Simulation summary

An ordered monolayer of the alkyne C8H6 (R-C≡CH → RCC* + ½ H2, R = phenyl) on clean Cu(100) single-crystal surface (3.94 molecules per nm², 2 per cell) was studied in BEEF-vdW on rev-vdW-DF2 geometries (remark: this kind of calculation missed its lab check; such changes were mostly too negative), where its work function shift ΔΦ on coating equals -1.22 eV.
Within BEEF-vdW on rev-vdW-DF2 geometries, an ordered monolayer of the carboxylic acid C19H38O2 (R-COOH → RCOO* + H*, R = octadecyl, H* on a surface anion) on bare monoclinic ZrO2(001) substrate (2.48 molecules per nm², 2 per cell) (remark: this kind of calculation missed its lab check; such changes were mostly too negative; the surface may rebuild to a lower form; includes a rearrangement of the surface) is found to have a work function change upon coating (vacuum level shift, no band bending) of -1.19 eV.